At the rev-vdW-DF2 level, F overlayer of adatoms on Si-terminated TaSi2(10-12) (1.53 nm² cell) (remark: not checked against measurements; the surface itself rearranges) shows a mean reaction energy per adsorbate for forming the adlayer from F2(g), at 9.8 nm⁻² of -3.92 eV and a mean reaction energy per adsorbate for forming the adlayer from F2(g), at 11.8 nm⁻² of -3.87 eV. According to optB88-vdW//rev-vdW-DF2, the reaction Rh(C2H4)2(acac)* → Rh(C2H4)(acac)* + C2H4* on Rh(111) (acac: acetylacetonate) (remark: this method puts whole depositions too far uphill) has an energy change of the surface reaction, each species adsorbed on its own of -0.09 eV. At the r2SCAN level, Ru at the Σ13 (431)[-111] symmetric tilt grain boundary in bcc Mo (substituting for Mo, 3.95 solute atoms per nm²) shows a minimum Ru-Mo internuclear distance of 2.46 angstrom, a closest Ru-Ru approach of 2.73 angstrom, a q_Bader(Ru solute) of -0.85 e and a dilation normal to the GB plane relative to the clean GB of -0.11 angstrom. At the rev-vdW-DF2//r2SCAN+rVV10 level, the reaction O(surface) + F2(g) → 2 F(surface) + 1/2 O2(g) on initially bare α-MoO3(010), after replacing 5.4 O per nm² by 2 F each (1.29 nm² cell) (remark: not checked against measurements; a rebuilt layer, which a real surface needn't reach; the slab may be too thin) shows a mean reaction energy between zero coverage and this coverage of -3.35 eV. At the DD-PBE0 level, an interstitial O2 molecule in amorphous Ga-Zn oxide (Ga:Zn = 1:1) (at a site beside a void where it rests at charge 0 as a triplet O2 molecule, with O bonded to no metal, and O bonded to Zn at 2.39 Å) (remark: a learned potential made the glass; not checked against measurements, and a related check on crystals missed; one site in one model) shows an Ec − ε(0/-2) of 1.38 eV, an Ec − ε(0/-1) of 1.73 eV and an Ec − ε(-1/-2) of 1.04 eV. At the HSE06 on r2SCAN geometries level, an In atom (with a share of the trapped electrons; neighbours O at 2.09, 2.19, 2.26 and 2.32 Å; nearest metal Ga at 2.65 Å; 1.73 Å from the defect) at an O vacancy (charge 0; the missing O was bonded to 1 In and 2 Ga; nearest metals Ga at 1.5 Å, In at 1.7 Å, Ga at 2.9 Å, In at 3.0 Å and Zn at 3.2 Å) in amorphous oxide with a metal composition of In:Ga:Zn = 4:2:3 (remark: such values missed their lab check, which had only other elements; a learned potential made the glass) shows an indium-115 quadrupolar coupling C_Q of -368 MHz and an electric field gradient asymmetry parameter of 0.05. At the PBEsol level, the (103) twin in C54 TiSi2 (with a the shortest axis and c the longest) (remark: not checked against measurements) shows a work of separation per unit area of 3.84 J/m^2. At the transition-state theory on r2SCAN+rVV10 level, the etch step *PtF2 + *F → PtF3(g) (the Pt is an adatom, and takes F from the terrace) on Pt(111) with 3.7 F/nm² on the terrace (1.07 nm² cell) (remark: not checked against measurements; its electronic state is in doubt; the products lie above the transition state) shows a log10 of the rate constant of the barrier-crossing step at 25 °C, with k in s⁻¹ of -1.2, a log10 of the rate constant of the barrier-crossing step at 250 °C, with k in s⁻¹ of 4.8 and a log10 of the rate constant of the barrier-crossing step at 600 °C, with k in s⁻¹ of 8.0. According to transition-state theory on HSE06-D3(BJ)//r2SCAN+rVV10, tetrakis(dimethylamido)hafnium adsorbed on a full inhibitor layer of acetylacetone (enol) (bound by Hacac + OH* → C5H7O2* + H2O; 2.8 per nm²) on Cu2O(100) with 5.6 bridging OH/nm² (model of native copper oxide) (1.43 nm² cell, gas at 10 Pa) (remark: not checked against measurements; with estimated vibrations) has a log10 of the fractional coverage of physisorbed or chemisorbed intact molecules in equilibrium with the gas at 250 °C, not counting reactions of -9.8. At the optB88-vdW//rev-vdW-DF2 level, the CuAl (001) surface (C2/m, #12) (outer planes as cut: Al/Al/Cu2/AlCu at depths of 0.0/0.2/1.5/2.8 Å, axes: 12.1 × 4.1 × 6.9 Å) (remark: not checked against measurements) shows a surface energy per unit area (at mid-range chemical potentials) of 1.46 J/m^2. According to ωB97M-V//r2SCAN+rVV10, Ti(NMe2)4 adsorbed on bare anatase TiO2(101) (coverage 0.52 per nm², reacted: split into TiC6H18N3 (on O and Ti) and C2H6N (on Ti), 1 Ti-N bond opened) (remark: not checked against measurements; other products may be lower) has an energy change on reactive adsorption of the gas-phase molecule (negative if exothermic) of -2.49 eV. According to r2SCAN + a Boltzmann size-effect model, D022 VNi3 (I4/mmm) ((101) top surface, current along [010], single crystal with fully diffuse surfaces) (remark: not checked against measurements; its bulk resistivity comes from a calculation that missed its lab check) has a resistivity of a 5 nm wide square wire at 295 K of 33.8 micro-ohm cm, a resistivity of a 10 nm wide square wire at 295 K of 24.3 micro-ohm cm and a resistivity of a 20 nm wide square wire at 295 K of 19.1 micro-ohm cm. According to rev-vdW-DF2//r2SCAN+rVV10, the reaction HCl(g) → HCl(surface, split or whole) on Si(100) slab with HCl uptake of 0.8 molecules per square nanometre, built from the bare p(2×2) surface with buckled dimers (1.18 nm² cell) (remark: r2SCAN+rVV10 missed its lab check on metals) has a mean reaction energy between zero coverage and this coverage of -2.66 eV. At the PBE0-D3(BJ) level, the gas-phase reaction SiH3(NEt2) → SiH4 + EtN=CHMe (remark: not checked against measurements) shows a reaction enthalpy at 298 K of 119.0 kJ mol⁻¹ and a reaction entropy change at 298 K, 1 bar of 147 J/(mol K). At the detailed balance with unit sticking on rev-vdW-DF2 level, CH3C(CH2)NH2 adsorbed on Al-terminated θ-CuAl2(001) (remark: this method missed its lab check on binding energies) shows a log10 of the desorption rate constant in s⁻¹ at 200 °C of 0.0, a log10 of the desorption rate constant in s⁻¹ at 300 °C of 3.3 and a log10 of the desorption rate constant in s⁻¹ at 400 °C of 5.6. According to PBE0-D3(BJ)//ωB97X-D3(BJ), the gas-phase ion-pair formation e⁻ + SnHBr3 → SnHBr2⁺ + Br⁻ + e⁻ (remark: not checked against measurements) has a thermochemical onset at 0 K of 7.83 eV. At the r2SCAN+rVV10//rev-vdW-DF2 level, the reaction Ru(cymene)(tmm)(g) + 14 NH3(g) → Ru(s) + 14 HCN(g) + 24 H2(g) (cymene: p-cymene, tmm: trimethylenemethane) (remark: this method missed its lab check, putting depositions too far uphill) shows a reaction energy without zero-point or thermal corrections of 34.12 eV, a ΔrG at 200 °C, pi = 1 bar for every gas of 13.86 eV, a ΔrG at 300 °C, pi = 1 bar for every gas of 10.79 eV and a ΔrG at 400 °C, pi = 1 bar for every gas of 7.66 eV. At the PBE0-D3(BJ) level, gaseous Ni(C5Me5)2 shows a dipole moment of 0.00 D, a HOMO level of -4.34 eV, a theoretical energy difference between the LUMO and the HOMO of 4.02 eV, a ZPE of 1163.8 kJ mol⁻¹, a standard-state entropy at 298 K of 707 J/(mol K) and a harmonic wavenumber of the most intense infrared absorption of 3033 cm-1. At the r2SCAN with HSE06 band edges level, N_{i} in hexagonal lanthanum oxide (P-3m1, #164) (remark: a lower state may be missing; the guest may have taken a host atom's site; r2SCAN misplaces the host's 4f levels; the host's gap may be too narrow) shows an ε(-1/-3) − Ev of 3.15 eV and an Ec − ε(-1/-3) of 2.14 eV. At the CCSD(T)//ωB97X-D3(BJ) level, the gas-phase ion-pair formation e⁻ + MgH(tBu) → MgH⁻ + tBu⁺ + e⁻ (remark: not checked against measurements) shows a thermochemical onset at 0 K of 8.07 eV. At the r2SCAN level, V3B4 (Immm, #71) (remark: not checked against measurements) shows a total Fermi surface area, summed over both spins of 32.6 Å⁻², a ⟨vF⟩ of 4.72 ×10⁵ m/s and a density of states at the Fermi level of 0.382 states/(eV atom). At the r2SCAN+rVV10 level, Ti single atom + V_Se(top) in free-standing 1T-PtSe2 monolayer (remark: this method missed its lab check) shows an energy of the transition state for crossing the sheet, with the free atom as zero of -3.20 eV and a ΔETS for passing through the sheet (ref. bulk Ti) of 1.67 eV. At the r2SCAN level, Li interstitial in amorphous SiBCN with an H content of 8% (charge +1, mean over cells' lowest sites) (remark: the glass is a bond-switching model; the guest binds to a flaw of the glass in some cells) shows a QB(Li) of 0.91 e and a net magnetic moment (spin) of 0 μ_B. At the PBE0-D3(BJ) level, the gas-phase reaction Ti(C5Me5)(OMe)3 + NH3 → Ti(C5Me5)(NH2)(OMe)2 + MeOH shows a size of the imaginary frequency along the reaction coordinate at the transition state of 671 cm-1, a transition-state N-H bond length (bond being broken) of 1.344 angstrom, a transition-state Ti-O bond length (bond being broken) of 2.207 angstrom, an interatomic distance between oxygen and hydrogen in the transition state, for the bond that forms of 1.131 angstrom and an interatomic distance between titanium and nitrogen in the transition state, for the bond that forms of 2.123 angstrom. At the optB88-vdW//rev-vdW-DF2 level, the elementary step *SiCl3N(C(CH3)(NCH(CH3)2))(CH(CH3)2) → *SiCl3 + *iPr-amd on the Si termination of NiSi2(111) (iPr-amd: N,N'-diisopropylacetamidinate) (remark: the same calculation in rev-vdW-DF2 missed its lab check; a lower, chelated state may have been missed; the saddle is mainly another motion than the bond's breaking) shows an activation barrier relative to the adsorbed reactant of 0.80 eV. According to r2SCAN+rVV10, wurtzite AlN with compensating vacancies on 2.08% of the cation sites and compensating vacancies on 2.08% of the N sites (stress-free, Al47N47 cell) has a longitudinal wave velocity along the c axis at constant electric displacement of 10.76 km/s. According to r2SCAN, an O atom (bonded to 1 In, 1 Ga and 1 Zn; 3.28 Å from the defect) at interstitial H (charge -1; as H on metal; nearest metals In at 1.9 Å, In at 2.3 Å, Ga at 3.2 Å, In at 3.2 Å and In at 3.3 Å) in low-density amorphous structure of InGaZnO4 at 5.53 grams per cubic centimetre (remark: not checked against measurements; a learned potential made the glass; usually not the lowest form at this charge; without the cell's charged background, about 0.2 eV higher per unit of positive charge; with the core hole its sign may differ) has an initial-state O 1s core-level binding energy shift relative to the O average in the defect-free film of -0.21 eV and an initial-state contribution to the O 1s binding energy shift, referenced to the same atom with no defect present of 0.01 eV. At the PBE0-D3(BJ)//ωB97X-D3(BJ) level, dissociative ionization of gaseous CoI by electron impact to give Co + I⁺ + 2 e⁻ (remark: not checked against measurements; includes a large, rough spin-orbit shift) shows a thermochemical onset at 0 K of 13.14 eV. At the PBEsol ΔSCF on r2SCAN+rVV10 geometries level, a surface Al atom (bonded to 3 O and F, and to Cl of the adsorbate; 3.0 Å below the adsorbate-free surface's top heavy atom) beside intact adsorbed TiCl4 on amorphous Al2O3 with a surface fluorine density of 7.2 nm⁻² (coverage 0.90 per nm²) (remark: its lab check passed, but had no case like this; one small patch, and a learned potential made the glass; the surface is metastable, as it has a lower form; partly dissociated, with a bond stretched by over 18%; a bond of the surface opens) shows an Al 2p3/2 core-level shift with respect to the substrate line of -0.07 eV. At the rev-vdW-DF2//r2SCAN+rVV10 level, GaEt3 adsorbed on hydroxylated wurtzite ZnO(10-10), with 3.0 terminal OH, 3.0 bridging OH and 3.0 H2O per nm² (coverage 0.75 per nm², intact) (remark: not checked against measurements) shows an adsorption energy (negative if bound) of -0.90 eV. At the HSE06 on r2SCAN geometries level, a Zn atom (neighbours O at 1.89, 1.96, 2.05 and 2.11 Å; H at 1.77 Å; nearest metal In at 3.01 Å; 1.77 Å from the defect) at an O vacancy holding two H (charge +1; as two H on metals; the missing O was bonded to 2 In and 1 Zn; nearest metals Zn at 1.8 Å, In at 2.1 Å, In at 2.2 Å, In at 3.2 Å and In at 3.4 Å) in In-Zn-O in the amorphous phase (In:Zn at. ratio 1:1) (remark: a learned potential made the glass; the structure isn't a minimum in HSE06; this form is never the stable one in HSE06) shows a s-orbital spin population in the atom's PAW sphere of -0.011 electrons, a np↑ − np↓ within the atomic PAW sphere of -0.005 electrons and a d contribution to the atomic spin moment inside the PAW sphere of 0.079 electrons. At the scalar-relativistic CCSD(T) level, an isolated Ru⁰–Lu⁰ atom pair (lowest electronic state found, head-on collision, by centre-of-mass energy) (remark: not checked against measurements; less sure, as one determinant describes the pair poorly) shows a classical turning point at 1 eV of 1.713 angstrom, a classical turning point at 3 eV of 1.652 angstrom and a classical turning point at 10 eV of 1.526 angstrom.